Relaxed structures from a DFT study of interstitial C near the interface of amorphous HfO2 on amorphous InGaZn4O7

They can include metastable forms and reference structures, such as a clean host or a free molecule. Learned potentials proposed many of the starting structures, and made any amorphous part.

A periodic cell (CGa11Hf40In11O157Zn44, charge +3, net moment 1 μB), relaxed in r2SCAN:
264
Lattice="11 0 0 0 11 0 0 0 26.5684" pbc="T T T"
O 4.386 8.615 0.161
O 10.982 7.059 0.522
O 2.957 6.473 0.646
In 1.526 2.577 0.877
O 6.749 8.925 0.898
O 9.646 9.261 0.926
Zn 7.258 7.069 1.068
O 10.478 1.735 1.234
O 6.136 5.507 1.287
O 1.936 9.975 1.304
Zn 5.87 1.767 1.426
O 1.267 4.513 1.495
Zn 2.926 8.337 1.479
O 5.119 10.957 1.498
In 8.004 10.444 1.557
Zn 0.211 9.803 1.885
Zn 4.4 5.963 1.966
Zn 9.991 7.434 2.105
Zn 3.321 0.078 2.185
O 7.699 1.387 2.268
O 5.252 3.245 2.492
Zn 5.522 9.132 2.475
O 2.466 1.813 2.553
Ga 9.179 2.388 2.558
O 8.792 4.146 2.632
Zn 6.803 4.352 2.721
O 8.278 7.169 2.849
O 4.256 7.775 2.872
Zn 1.466 5.19 3.253
O 3.437 5.428 3.622
O 0.038 6.481 3.637
O 7.027 9.937 3.554
O 10.507 9.287 3.665
In 3.729 3.233 3.814
Zn 1.018 1.889 3.868
O 3.958 10.588 4.005
O 10.112 1.76 4.051
In 8.952 5.623 4.201
Zn 5.772 0.221 4.374
O 1.743 3.578 4.503
O 2.199 8.353 4.522
Zn 7.952 8.585 4.479
O 7.005 4.84 4.637
Ga 3.632 7.051 4.612
Ga 0.403 7.971 4.692
Zn 10.102 10.924 4.671
O 5.034 2.046 5.025
O 1.259 0.282 5.143
Ga 2.729 10.024 5.191
Zn 6.384 3.312 5.55
O 8.232 7.166 5.676
O 5.074 7.393 5.693
O 10.033 4.97 5.903
Zn 1.04 4.734 5.974
O 8.909 10.347 6.034
Zn 6.476 6.101 6.162
O 2.376 6.131 6.269
Zn 9.538 3.161 6.391
O 6.022 10.829 6.355
O 0.046 7.964 6.479
Ga 1.167 1.339 6.693
O 7.827 2.365 6.666
Zn 4.681 1.275 6.77
Zn 5.359 8.976 6.774
Ga 7.717 0.451 6.914
O 0.443 3.005 6.92
O 5.308 4.481 6.888
O 3.308 9.479 6.884
O 2.851 1.123 7.398
In 9.444 6.631 7.354
Zn 10.252 9.585 7.371
Zn 3.683 5.316 7.503
Zn 1.988 7.688 7.538
O 10.985 0.381 7.71
O 7.594 5.526 7.962
O 6.353 8.341 8.355
O 5.23 2.007 8.49
In 6.493 3.697 8.493
Ga 2.671 10.462 8.474
O 7.705 0.266 8.725
O 10.664 5.571 8.716
O 9.409 8.403 8.727
O 1.378 9.145 8.741
Zn 0.653 3.904 8.76
O 3.473 6.924 8.848
O 2.603 4.156 8.877
Zn 3.311 2.363 9.213
Ga 0.217 0.945 9.463
Zn 4.641 8.361 9.475
Zn 5.749 0.544 9.626
In 6.742 6.48 9.629
O 4.189 10.253 9.591
O 2.026 0.785 9.816
O 10.668 2.624 9.825
In 7.723 9.357 9.8
O 5.333 4.912 10.031
In 10.956 8.96 10.324
Zn 8.269 1.373 10.417
O 7.358 3.135 10.417
O 10.082 10.886 10.381
In 3.268 5.534 10.454
Ga 10.292 5.932 10.464
O 8.439 6.134 10.872
O 6.055 8.017 10.871
O 4.072 2.104 11.028
O 0.587 7.113 11.016
O 6.917 10.995 11.083
Zn 5.572 3.353 11.388
In 3.317 0.004 11.528
O 8.954 8.864 11.493
Zn 8.419 4.288 11.647
O 10.422 4.577 11.73
Zn 10.772 2.654 11.793
O 1.572 9.805 11.892
O 2.286 4.597 12.075
O 3.711 6.902 12.096
Zn 2.07 7.973 12.163
Zn 9.399 10.642 12.24
O 9.084 1.622 12.279
Zn 2.753 2.68 12.414
Zn 8.288 7.399 12.551
Ga 5.159 7.969 12.588
O 4.7 9.762 12.577
Zn 6.373 10.79 12.93
O 1.019 1.851 12.995
Zn 0.571 5.461 13.076
O 5.143 4.023 13.164
O 3.704 0.974 13.448
O 6.536 7.029 13.421
O 8.184 4.124 13.572
Zn 3.502 5.158 13.58
Zn 1.028 10.906 13.691
O 6.54 1.624 13.761
Ga 8.268 2.289 13.845
O 1.371 7.147 13.759
O 9.54 6.687 13.882
O 10.204 10.004 13.868
Zn 6.481 5.09 13.991
Zn 10.733 8.153 14.304
O 7.154 9.591 14.269
O 2.969 3.241 14.428
Zn 4.067 10.287 14.591
Hf 4.815 2.247 14.668
O 10.945 4.302 14.652
O 4.507 8.236 14.71
O 2.166 9.766 14.872
Hf 1.154 2.732 15.007
O 9.303 1.54 15.169
Hf 9.289 5.287 15.346
O 3.119 5.797 15.392
Hf 2.557 7.748 15.393
Hf 8.727 10.347 15.351
Hf 6.492 7.852 15.515
O 0.971 0.906 15.638
O 7.267 5.913 15.623
O 4.758 0.698 16.011
O 5.153 3.792 16.011
O 0.626 7.968 16.144
O 8.452 8.368 16.112
O 8.221 3.788 16.248
O 7.523 0.478 16.534
O 10.231 10.034 16.612
O 1.854 3.352 16.851
Hf 1.296 10.306 16.863
Hf 3.426 4.661 17.046
O 5.348 6.552 17.01
O 5.852 9.096 17.005
Hf 8.748 2.07 17.19
O 9.814 6.046 17.153
O 2.874 8.781 17.18
Hf 6.602 4.722 17.362
Hf 10.066 8.067 17.427
Hf 5.835 0.051 17.641
O 1.943 0.697 18.116
O 10.255 3.515 18.089
Hf 4.427 7.922 18.176
O 10.15 1.043 18.308
O 7.253 2.849 18.314
O 2.959 6.196 18.285
Hf 0.924 2.315 18.533
O 4.881 4.239 18.483
O 0.291 9.42 18.652
O 7.674 5.833 18.767
O 8.751 8.672 18.926
O 7.491 0.243 18.996
O 4.704 9.878 18.962
O 5.102 1.488 19.225
Hf 9.555 5.096 19.178
O 2.304 3.755 19.328
O 0.333 6.866 19.389
Hf 9.374 10.608 19.551
O 5.645 7.417 19.79
Hf 4.193 3.22 20.076
Hf 1.888 5.67 20.068
Hf 7.189 1.952 20.24
Hf 7.662 7.639 20.237
Hf 1.055 8.737 20.339
O 8.59 3.646 20.417
O 2.808 7.614 20.521
O 0.603 1.98 20.552
O 2.39 10.275 20.593
Hf 4.352 10.957 20.557
O 10.933 4.651 20.746
O 8.957 1.108 20.846
O 9.024 6.411 20.906
O 5.917 3.364 21.134
O 3.687 5.118 21.107
O 10.875 10.339 21.093
O 3.32 1.637 21.204
O 8.344 9.5 21.328
O 6.178 0.489 21.428
Hf 9.962 2.716 21.575
Hf 4.697 7.39 21.589
Hf 1.565 0.68 21.819
O 4.732 9.426 21.893
O 6.717 7.902 22.132
O 10.952 8.002 22.099
O 1.47 5.994 22.259
Hf 10.306 5.893 22.37
O 5.639 5.82 22.681
Hf 6.635 9.987 22.663
O 7.975 2.512 22.787
Hf 6.67 4.055 22.915
Hf 9.848 9.839 22.855
O 10.87 1.301 23.009
O 2.081 3.475 23.009
Hf 3.362 4.926 23.121
O 1.639 9.759 23.084
O 10.39 3.943 23.225
O 3.574 7.239 23.325
O 8.289 5.497 23.359
Hf 1.54 7.707 23.464
O 8.284 10.912 23.587
O 4.796 3.493 23.685
O 2.288 1.068 23.823
O 8.787 8.285 23.822
Hf 7.081 7.051 24.087
O 5.759 0.608 24.222
Hf 0.817 2.71 24.272
O 10.984 6.709 24.48
O 6.01 8.85 24.488
Hf 7.617 1.462 24.695
Hf 4.078 1.891 24.805
O 10.742 9.686 24.786
Zn 9.194 4.324 24.886
O 2.512 5.683 24.853
O 7.373 3.589 25.017
Hf 1.759 10.43 25.033
O 5.58 6.092 25.254
O 2.169 8.44 25.274
Hf 3.923 7.188 25.476
Hf 9.826 8.065 25.637
O 3.632 0.032 25.709
O 9.449 1.796 25.701
O 2.491 2.912 25.674
O 0.005 4.061 25.707
O 8.2 6.886 25.898
O 0.568 1.063 25.971
Hf 5.524 10.157 26.053
Zn 5.982 4.365 26.234
O 7.262 0.267 26.305
O 5.265 2.516 26.281
Hf 1.138 5.619 26.369
C 10.294 1.216 26.508

A periodic cell (CGa11Hf40In11O157Zn44, charge +4), relaxed in r2SCAN:
264
Lattice="11 0 0 0 11 0 0 0 26.5684" pbc="T T T"
O 4.389 8.555 0.166
O 10.968 7.015 0.505
O 2.923 6.479 0.688
In 1.266 2.51 0.892
O 6.732 8.864 1.011
O 9.721 9.309 0.99
O 1.904 10.025 1.05
Zn 7.3 7.027 1.179
O 6.129 5.498 1.281
Zn 5.951 1.72 1.36
O 1.282 4.483 1.497
Zn 2.899 8.386 1.494
O 5.149 10.931 1.493
In 8.002 10.358 1.695
Zn 0.184 10.335 1.906
O 10.797 1.395 2.023
Zn 4.424 5.976 2.001
Zn 3.337 0.139 2.081
Zn 10.114 7.642 2.168
O 7.766 1.317 2.346
O 5.307 3.184 2.403
O 2.512 1.835 2.471
Zn 5.488 9.116 2.593
O 8.848 4.04 2.718
Zn 6.868 4.276 2.666
Ga 9.241 2.276 2.801
O 8.384 7.169 2.8
O 4.185 7.772 2.876
Zn 1.456 5.198 3.244
O 3.448 5.396 3.616
O 0.09 6.552 3.62
O 6.98 9.925 3.649
In 3.705 3.201 3.678
O 10.602 9.424 3.656
Zn 0.941 1.873 3.771
O 3.952 10.586 3.925
In 8.955 5.674 4.152
Zn 5.736 0.297 4.345
O 1.698 3.553 4.434
O 9.965 1.877 4.531
O 2.213 8.382 4.536
O 6.987 4.884 4.574
Ga 3.586 7.018 4.644
Ga 0.418 8.039 4.677
Zn 7.933 8.803 4.821
Zn 10.165 10.951 4.801
O 5 2.088 4.984
O 1.284 0.333 5.118
Ga 2.742 10.062 5.153
Zn 6.353 3.365 5.492
O 8.215 7.186 5.694
O 5.056 7.417 5.676
Zn 1.036 4.724 5.916
O 10.027 4.99 5.85
Zn 9.561 3.091 6.122
Zn 6.466 6.122 6.11
O 8.842 10.309 6.053
O 2.385 6.139 6.226
O 5.989 10.872 6.343
O 0.039 7.991 6.464
Zn 4.664 1.347 6.746
Ga 1.177 1.407 6.654
O 7.765 2.419 6.688
Zn 5.324 9.011 6.739
Ga 7.676 0.511 6.897
O 0.46 3.056 6.929
O 5.316 4.511 6.872
O 3.295 9.517 6.86
In 9.455 6.599 7.322
O 2.846 1.161 7.389
Zn 10.274 9.595 7.388
Zn 3.681 5.318 7.484
Zn 1.976 7.704 7.507
O 10.981 0.417 7.664
O 7.611 5.53 7.95
O 6.341 8.365 8.313
In 6.554 3.68 8.421
Ga 2.659 10.489 8.441
O 5.219 2.038 8.489
O 7.705 0.292 8.707
Zn 0.628 3.918 8.734
O 10.671 5.599 8.725
O 9.396 8.409 8.713
O 1.361 9.167 8.721
O 3.445 6.942 8.829
O 2.592 4.184 8.867
Zn 3.296 2.39 9.19
Ga 0.21 0.968 9.428
Zn 4.627 8.374 9.408
Zn 5.761 0.544 9.562
In 6.728 6.477 9.579
O 4.19 10.272 9.554
O 2.017 0.791 9.794
In 7.707 9.368 9.753
O 10.718 2.642 9.881
O 5.319 4.93 10.001
In 10.911 8.961 10.28
Zn 8.259 1.409 10.385
O 7.349 3.162 10.402
In 3.263 5.527 10.429
O 10.086 10.899 10.359
Ga 10.273 5.933 10.465
O 6.055 8.029 10.819
O 8.416 6.146 10.863
O 4.008 2.164 11.033
O 0.551 7.14 11.023
O 6.913 0.018 11.058
Zn 5.543 3.389 11.337
In 3.342 0.059 11.471
O 8.915 8.886 11.474
Zn 8.4 4.304 11.638
Zn 10.8 2.671 11.842
O 10.405 4.599 11.761
O 1.599 9.853 11.887
O 2.266 4.624 12.101
O 3.696 6.92 12.069
Zn 2.071 8 12.078
O 9.081 1.665 12.249
Zn 9.328 10.671 12.188
Zn 2.738 2.708 12.487
Zn 8.226 7.406 12.501
Ga 5.146 8.006 12.489
O 4.673 9.787 12.535
Zn 6.332 10.827 12.889
Zn 0.594 5.529 13.047
O 5.121 4.054 13.132
O 0.979 1.87 13.182
O 3.713 1.025 13.432
O 6.459 7.07 13.418
Zn 1.01 10.884 13.535
O 8.166 4.174 13.586
Zn 3.511 5.223 13.559
O 6.529 1.648 13.737
O 1.337 7.273 13.709
Ga 8.243 2.33 13.794
O 10.17 10.086 13.833
O 9.485 6.751 13.854
Zn 6.43 5.103 14.042
Zn 10.673 8.225 14.225
O 7.099 9.653 14.265
O 2.983 3.284 14.499
Zn 4.027 10.383 14.593
Hf 4.831 2.296 14.67
O 10.981 4.407 14.686
O 4.436 8.391 14.745
O 2.057 10.072 15.009
O 9.251 1.573 15.126
Hf 1.149 2.857 15.118
Hf 9.262 5.349 15.299
O 3.099 5.954 15.342
Hf 2.499 7.889 15.342
Hf 8.682 10.444 15.315
Hf 6.457 7.923 15.461
O 7.258 5.99 15.635
O 5.246 3.878 15.937
O 4.751 0.747 16.019
O 0.565 8.063 16.066
O 8.401 8.458 16.073
O 0.729 1.363 16.324
O 8.254 3.85 16.273
O 7.514 0.532 16.581
O 10.191 10.146 16.585
O 1.921 3.574 16.922
Hf 3.518 4.835 16.992
O 5.272 6.489 17.014
O 5.822 9.065 17.017
Hf 1.243 10.413 16.975
O 9.828 6.123 17.108
Hf 8.803 2.112 17.163
O 2.813 8.764 17.195
Hf 9.999 8.165 17.318
Hf 6.635 4.732 17.377
Hf 5.8 0.015 17.637
O 10.204 3.56 18.206
Hf 4.383 7.893 18.174
O 7.314 2.835 18.341
O 2.005 0.61 18.384
O 10.078 1.055 18.399
Hf 0.928 2.287 18.424
O 4.879 4.17 18.437
O 2.996 6.187 18.404
O 0.271 9.371 18.611
O 7.719 5.83 18.762
O 8.773 8.641 18.93
O 7.416 0.109 19.03
O 4.624 9.828 18.964
Hf 9.675 5.29 19.107
O 5.068 1.408 19.169
O 2.2 3.682 19.432
O 0.318 6.726 19.386
Hf 9.326 10.598 19.581
O 5.637 7.422 19.806
Hf 4.105 3.133 19.995
Hf 7.093 1.857 20.151
Hf 1.886 5.553 20.199
Hf 7.657 7.665 20.265
Hf 1.009 8.636 20.311
O 0.528 1.963 20.553
Hf 4.289 10.887 20.567
O 2.747 7.526 20.663
O 10.809 4.59 20.781
O 2.364 10.083 20.833
O 8.869 1.142 20.88
O 8.286 3.687 20.884
O 8.978 6.402 20.934
O 3.233 1.553 21.119
O 5.795 3.192 21.063
O 10.85 10.303 21.059
O 3.693 4.976 21.157
O 8.373 9.489 21.331
O 6.105 0.446 21.399
Hf 9.951 2.694 21.632
Hf 4.703 7.418 21.607
Hf 1.482 0.634 21.766
O 0.002 7.867 21.977
O 4.686 9.396 21.958
O 6.742 7.935 22.18
O 1.46 5.827 22.316
Hf 10.294 5.859 22.403
Hf 6.946 4.079 22.463
O 5.741 5.788 22.591
Hf 6.61 10.053 22.744
Hf 9.798 9.844 22.835
O 10.91 1.333 23.023
O 8.045 2.604 23.223
Hf 3.727 4.876 23.201
O 2.573 3.255 23.279
O 10.576 3.91 23.284
O 8.385 5.452 23.426
O 3.629 7.122 23.363
Hf 1.553 7.599 23.417
O 1.009 9.643 23.436
O 8.25 10.921 23.568
O 2.379 0.799 23.739
O 5.163 3.464 23.683
O 8.98 8.249 23.836
Hf 7.119 7.012 24.074
O 5.753 0.508 24.154
Hf 1.021 2.635 24.28
O 0.052 6.714 24.503
O 6.107 8.788 24.532
Hf 4.111 1.872 24.622
Hf 7.418 1.572 24.911
Zn 9.331 4.104 24.887
O 2.655 5.485 24.934
O 5.63 6.006 25.179
O 2.229 8.325 25.229
O 10.245 10.218 25.195
Hf 2.006 10.329 25.233
C 10.347 0.457 25.518
O 9.491 1.341 25.528
Hf 3.958 7.08 25.531
Hf 9.794 8.047 25.748
O 3.794 10.972 25.659
O 0.585 0.846 25.804
O 2.549 2.514 25.805
O 7.832 3.436 25.77
O 0.202 3.845 25.778
O 8.2 6.973 25.937
O 5.542 2.333 26.05
Hf 5.611 10.059 26.113
Zn 6.186 4.328 26.229
O 7.322 0.147 26.372
Hf 1.196 5.59 26.399

A periodic cell (CGa11Hf40In11O157Zn44, charge +4), relaxed in r2SCAN:
264
Lattice="11 0 0 0 11 0 0 0 26.5684" pbc="T T T"
O 4.373 8.591 0.178
O 10.994 7.079 0.525
O 2.939 6.441 0.64
In 1.825 2.591 0.883
O 6.735 8.885 0.914
O 9.66 9.346 0.893
Zn 7.277 7.028 1.066
O 10.498 1.75 1.246
O 6.125 5.482 1.271
O 1.931 9.944 1.343
Zn 5.846 1.746 1.426
O 1.253 4.46 1.462
Zn 2.918 8.3 1.498
O 5.13 10.925 1.525
In 7.969 10.404 1.592
Zn 0.217 9.719 1.939
Zn 4.395 5.936 1.968
Zn 9.995 7.353 2.103
Zn 3.338 10.993 2.231
O 7.686 1.365 2.255
O 5.206 3.235 2.464
Zn 5.554 9.052 2.528
O 2.51 1.758 2.589
Ga 9.132 2.372 2.622
O 8.766 4.121 2.656
Zn 6.77 4.338 2.722
O 8.289 7.121 2.807
O 4.244 7.738 2.885
Zn 1.463 5.145 3.228
O 3.428 5.397 3.618
O 0.048 6.432 3.638
O 7.03 9.912 3.584
O 10.482 9.232 3.694
Zn 1.025 1.867 3.859
In 3.755 3.231 3.876
O 10.13 1.69 4.018
O 3.96 10.56 4.049
In 8.908 5.637 4.212
Zn 5.771 0.206 4.379
O 1.742 3.55 4.496
O 2.188 8.335 4.516
O 6.967 4.834 4.634
Ga 3.604 7.012 4.635
Ga 0.403 7.917 4.701
Zn 8.023 8.747 4.701
Zn 10.158 10.885 4.713
O 5.064 2.031 5.033
O 1.247 0.26 5.149
Ga 2.715 9.994 5.213
Zn 6.416 3.296 5.58
O 8.216 7.165 5.692
O 5.046 7.372 5.71
O 10.009 4.964 5.901
Zn 1.02 4.731 5.956
O 8.893 10.271 6.017
O 2.373 6.118 6.243
Zn 6.454 6.093 6.17
Zn 9.536 3.17 6.445
O 6.026 10.8 6.358
O 0.047 7.929 6.487
O 7.851 2.32 6.636
Ga 1.16 1.343 6.691
Zn 4.687 1.251 6.774
Zn 5.336 8.955 6.784
Ga 7.724 0.42 6.914
O 0.451 3.016 6.919
O 5.285 4.459 6.885
O 3.287 9.447 6.902
O 2.846 1.101 7.375
In 9.425 6.619 7.368
Zn 10.316 9.559 7.417
Zn 3.667 5.312 7.505
Zn 1.978 7.684 7.543
O 10.922 0.415 7.677
O 7.569 5.513 7.963
O 6.343 8.332 8.358
O 5.216 1.994 8.492
In 6.445 3.706 8.52
Ga 2.653 10.458 8.476
O 7.702 0.257 8.722
O 10.653 5.563 8.717
O 9.399 8.391 8.734
O 1.308 9.178 8.703
Zn 0.651 3.905 8.769
O 3.442 6.933 8.845
O 2.598 4.157 8.876
Zn 3.296 2.359 9.21
Ga 0.188 0.949 9.444
Zn 4.632 8.357 9.482
Zn 5.736 0.534 9.629
In 6.737 6.483 9.637
O 4.166 10.247 9.593
O 2.001 0.792 9.792
O 10.648 2.628 9.819
In 7.72 9.355 9.802
O 5.313 4.922 10.036
Zn 8.255 1.378 10.412
O 7.337 3.138 10.422
In 10.945 8.964 10.351
O 10.065 10.888 10.372
In 3.247 5.541 10.455
Ga 10.288 5.934 10.465
O 8.434 6.138 10.872
O 6.048 8.024 10.874
O 4.056 2.103 11.024
O 0.596 7.111 11.003
O 6.909 10.995 11.079
Zn 5.558 3.349 11.399
In 3.303 0.012 11.528
O 8.951 8.868 11.498
Zn 8.413 4.292 11.646
O 10.416 4.58 11.729
Zn 10.765 2.656 11.788
O 1.561 9.808 11.88
O 2.276 4.602 12.077
O 3.705 6.908 12.092
Zn 2.068 7.979 12.162
Zn 9.385 10.653 12.237
O 9.074 1.63 12.272
Zn 2.743 2.688 12.418
Zn 8.279 7.402 12.552
Ga 5.15 7.978 12.591
O 4.689 9.772 12.574
Zn 6.364 10.796 12.928
O 1.01 1.858 12.998
Zn 0.563 5.468 13.075
O 5.134 4.029 13.165
O 3.692 0.986 13.446
O 6.526 7.033 13.42
O 8.18 4.133 13.572
Zn 3.497 5.169 13.574
Zn 1.016 10.921 13.695
O 6.532 1.631 13.751
Ga 8.26 2.297 13.839
O 1.362 7.158 13.755
O 9.536 6.695 13.879
O 10.199 10.015 13.863
Zn 6.476 5.095 13.989
Zn 10.725 8.164 14.298
O 7.149 9.595 14.262
O 2.966 3.252 14.434
Zn 4.059 10.297 14.587
Hf 4.809 2.254 14.664
O 10.942 4.314 14.654
O 4.499 8.246 14.704
O 2.155 9.782 14.87
Hf 1.149 2.745 15.006
O 9.298 1.548 15.161
Hf 9.287 5.298 15.344
Hf 8.72 10.356 15.343
O 3.115 5.812 15.384
Hf 2.547 7.762 15.387
Hf 6.487 7.858 15.506
O 0.962 0.924 15.649
O 7.266 5.922 15.621
O 4.751 0.704 16.006
O 5.157 3.801 16.006
O 0.618 7.981 16.142
O 8.447 8.376 16.107
O 8.222 3.799 16.247
O 7.516 0.491 16.521
O 10.222 10.049 16.61
O 1.852 3.369 16.853
Hf 1.29 10.319 16.863
Hf 3.429 4.673 17.029
O 5.341 6.556 17.003
O 5.847 9.102 16.995
Hf 8.749 2.075 17.179
O 9.81 6.057 17.159
O 2.866 8.791 17.177
Hf 6.599 4.732 17.353
Hf 10.057 8.083 17.418
Hf 5.833 0.055 17.627
O 1.947 0.706 18.119
O 10.249 3.52 18.09
Hf 4.421 7.931 18.166
O 10.154 1.055 18.303
O 7.262 2.864 18.311
O 2.959 6.201 18.279
Hf 0.93 2.327 18.523
O 4.881 4.247 18.476
O 0.28 9.438 18.656
O 7.667 5.849 18.769
O 8.747 8.687 18.924
O 7.501 0.251 18.981
O 4.706 9.883 18.955
O 5.109 1.496 19.219
Hf 9.549 5.1 19.164
O 2.308 3.756 19.337
O 0.349 6.888 19.405
Hf 9.384 10.62 19.541
O 5.644 7.428 19.78
Hf 4.197 3.228 20.065
Hf 1.9 5.679 20.056
Hf 7.19 1.954 20.217
Hf 7.659 7.638 20.215
Hf 1.058 8.743 20.335
O 8.574 3.665 20.439
O 0.605 1.987 20.548
O 2.82 7.63 20.514
Hf 4.359 10.963 20.547
O 2.395 10.284 20.583
O 10.935 4.659 20.72
O 8.959 1.119 20.842
O 9.032 6.425 20.888
O 5.924 3.363 21.13
O 3.705 5.141 21.098
O 10.883 10.352 21.103
O 3.33 1.639 21.203
O 8.352 9.513 21.337
O 6.189 0.49 21.416
Hf 9.964 2.725 21.563
Hf 4.702 7.406 21.573
Hf 1.572 0.69 21.798
O 4.737 9.436 21.893
O 6.725 7.905 22.126
O 10.959 8.019 22.112
O 1.477 6.008 22.241
Hf 10.325 5.91 22.331
Hf 6.642 9.99 22.65
O 5.643 5.82 22.67
O 7.999 2.51 22.821
Hf 9.836 9.85 22.847
Hf 6.706 4.059 22.88
O 10.896 1.346 23.021
O 2.148 3.501 22.959
Hf 3.438 4.958 23.112
O 1.682 9.756 23.08
O 10.421 3.976 23.194
O 8.296 5.511 23.343
O 3.593 7.232 23.325
Hf 1.553 7.694 23.459
O 8.282 10.927 23.599
O 4.847 3.499 23.681
O 2.3 1.084 23.817
O 8.79 8.307 23.833
Hf 7.079 7.062 24.084
O 5.759 0.613 24.184
Hf 0.878 2.776 24.206
O 10.992 6.731 24.498
O 6.009 8.852 24.494
Hf 7.564 1.45 24.704
Hf 4.108 1.873 24.746
Zn 9.199 4.39 24.845
O 2.489 5.692 24.829
O 10.755 9.735 24.792
O 7.427 3.575 25.047
Hf 1.77 10.418 24.997
O 5.577 6.08 25.24
O 2.189 8.45 25.265
Hf 3.918 7.171 25.485
O 2.547 2.97 25.617
Hf 9.825 8.101 25.644
O 3.635 0.042 25.712
O 10.983 4.049 25.674
O 9.441 1.651 25.825
O 8.216 6.89 25.887
O 0.611 1.183 26.015
Hf 5.509 10.127 26.081
O 5.293 2.477 26.246
Zn 6.003 4.347 26.218
O 7.246 0.232 26.307
Hf 1.114 5.614 26.342
C 10.435 1.503 26.541
